DFT results

Compound; Symmetry; System; Theory; Remark; Result
solution-phase equilibrium H₃SiO₄⁻ + [Ni(H₂O)₆]²⁺ ⇌ [Ni(H₃SiO₄)(H₂O)₅]⁺ + H₂O (solvent: water); -; ligand, in any protonation state: silicate; ωB97M-V/C-PCM//B3LYP-D4 with no outer waters; the same calculation in ωB97M-V/SMD missed its lab check; log10 of the association constant at 25 °C 16.6
amorphous oxide with a metal composition of In:Ga:Zn = 2:1:2; -; In atom (bonded to 5 O at 2.03 to 2.25 Å), quenched, defect-free, sample ID 1; r2SCAN with semicore states; "such values missed their lab check, which had only other elements; a learned potential made the glass"; ¹¹⁵In nuclear quadrupole coupling constant (C_Q) -254 MHz
monoclinic InGaZnO₄ (indium gallium zinc oxide); P2/m; Rh-for-Ga substitution (RhGa), Ga and Zn ordered in rows, charge +1, spin 1/2, about Cs symmetry, nucleus: Ga with 4 O at 1.88 to 1.91 Å, 3.15 Å from the atom with the most spin; r2SCAN on HSE06 geometries; "the isotropic part lacks core polarization; in a test radical the isotropic part was over 25% off the all-electron value"; "gallium-69 contact hyperfine constant -12.8 MHz; Ga-69 dipolar hyperfine constant A_dip (A∥ = A_iso + 2A_dip) 0.29 MHz"
diamond cubic Si; Fd-3m; Al on Si's site next to Sb on Si's site, charge 0, atom: Si with 3 Si at 2.34 Å and 1 Al at 2.40 Å, 2.4 Å from the defect; PBEsol ΔSCF on r2SCAN geometries; "such values missed their lab check; one k-point can split like atoms by about 0.3 eV; the frozen core may make Si's shifts 10 to 20% too large"; Si 2p core-level shift relative to the perfect crystal -0.49 eV
the reaction 1/2 Ru(s) + N2O(g) → 1/2 RuO2(s) + N2(g); -; -; r2SCAN+rVV10//rev-vdW-DF2; not checked against measurements; "ΔE_el for the reaction -2.28 eV; ΔG at 200 °C with each gas at 1 bar -2.23 eV; ΔG at 300 °C with each gas at 1 bar -2.21 eV; ΔG at 400 °C with each gas at 1 bar -2.20 eV"
gas-phase dissociation AlEtCl⁻ → AlEt + Cl⁻; -; -; ωB97M-V//ωB97X-D3(BJ); not checked against measurements; ΔE_diss(0 K) 1.60 eV
MFM capacitor of tetragonal (P4mm) PbTiO₃ (001) with its TiN(001) top and bottom electrodes shorted; -; 16 cation planes thick, ending in TiO2 below and PbO above, rock-salt TiN strained to fit the film, abrupt single-domain model; LDA on r2SCAN+rVV10 geometries; "not checked against measurements; the electrode is strained by up to 8.1%; sensitive to the k-mesh; carriers spilled into the film in r2SCAN+rVV10, so barriers and fields reflect a pinned band edge, not the interface"; Φ_Bn(P↑) − Φ_Bn(P↓), averaged over both interfaces 0.09 eV
O adatom on freestanding monolayer 1T-ZrS₂; -; -; HSE06; "the same atoms are lower as another defect; such sites, shapes and spins missed their lab check"; "vertical height of O above the outermost atomic layer of the monolayer, charge state +1 0.38 Å; O Bader charge, charge state +1 -1.22 e; net spin magnetic moment (q = 0) 0.0 Bohr magnetons; shortest O–S interatomic distance at charge 0 1.64 Å; vertical height of O above the outermost atomic layer of the monolayer, charge state 0 0.66 Å; O Bader charge, charge state 0 -1.15 e"
amorphous oxide of In and Ga in the atomic ratio 3:1; -; "O atom (bonded to 2 In and 1 Ga; 2.67 Å from the defect) at interstitial H (charge +1; as a hydroxyl; nearest metals In at 2.7 Å, In at 2.8 Å, In at 2.8 Å, In at 3.0 Å and In at 3.0 Å)"; HSE06 on r2SCAN geometries; "such values missed their lab check; a learned potential made the glass; includes a lasting rearrangement of the glass"; ¹⁷O quadrupole coupling C_Q (eQV_zz/h) 5.08 MHz
clean Ru(0001); -; "C atom (in C14H16Ru; bonded to 3 H and C; one of 2 alike) of reacted Ru(EtCp)2 (split into C14H16Ru (on Ru) and 2 × H (on Ru)), θ = 0.99 nm⁻²"; RPBE ΔSCF on r2SCAN+rVV10 geometries; "its lab check passed, but had no case like this; other products may be lower; the hole is probably overscreened in this small cell; a charge-transfer final state, so the main line may lie higher"; C 1s core-electron binding energy (CEBE) from E_F on a scale anchored to one measured line 285.51 eV
Cu(111) with adsorbed CH₂C(O)CHNCH; -; -; rev-vdW-DF2; -; "minimum bond length from adsorbed-species carbon to surface copper 1.97 Å; minimum bond length from adsorbed-species oxygen to surface copper 2.06 Å; longest C-N bond length in the adsorbate 1.35 Å; d_max(C-C) within the adsorbate 1.48 Å; d_C–O of the adsorbed species 1.31 Å"
hexagonal ZnO (zinc(II) oxide); P6₃mc; P replacing O at the I_1 fault, (0001) plane,, in the q = -1 charge state; r2SCAN; not checked against measurements; dopant segregation energy at the site closest to the fault plane, taken from the side of the polar fault with the lower dopant energy, negative values meaning segregation is favored -0.049 eV
loss of one H atom from adsorbed CH₃C(CH₃)NH to the surface, forming CH₃C(CH₃)N* and H*, on Si-terminated Mo₃Si(110); -; -; harmonic transition-state theory on optB88-vdW//rev-vdW-DF2; the same calculation in rev-vdW-DF2 missed its lab check on barriers; "log10(k_1/s⁻¹), forward step, T = 200 °C 3.9; log10(k_1/s⁻¹), forward step, T = 300 °C 5.8; log10(k_1/s⁻¹), forward step, T = 400 °C 7.2; log₁₀(k_−1/s⁻¹), reverse step, per site with θ = 1 for each reacting adsorbate, T = 300 °C 3.4; log10 of the reactive sticking probability at 300 °C -1.3"
one gold atom on an unsupported 1H-WS₂ monolayer with two neighbouring sulfur vacancies on the upper side; -; -; rev-vdW-DF2 on r2SCAN+rVV10 geometries; not checked against measurements; "crossing barrier from the upper face to the lower face, with the landed adatom as initial state 5.68 eV; through-sheet diffusion barrier from below, starting at the landing site 3.75 eV"
reaction CHCHCCHC* + O* → CCHCCHC* + OH* on the Rh(111) surface; -; -; r2SCAN+rVV10//rev-vdW-DF2; "the same calculation in rev-vdW-DF2 missed its lab check; the slab's lower magnetic state isn't used"; reaction barrier referenced to the separately adsorbed reactants 1.81 eV
non-crystalline SiO₂ with 4.1 surface OH per nm²; -; "reaction O-H* + O-SiCl3* → (O)2SiCl2* + HCl (later ligand exchange; following O-H* + SiCl4 → O-SiCl3* + HCl; the grafted Si is bonded to one O of the surface), 1.45 nm² supercell"; transition-state theory on ωB97M-V//r2SCAN+rVV10; "r2SCAN+rVV10 missed its lab check on barriers; one patch of a glass that a learned potential made"; "log k (base 10, s⁻¹), 100 °C -4.2; log k (base 10, s⁻¹), 200 °C -0.9; log k (base 10, s⁻¹), 300 °C 1.1; log k (base 10, s⁻¹), 400 °C 2.6"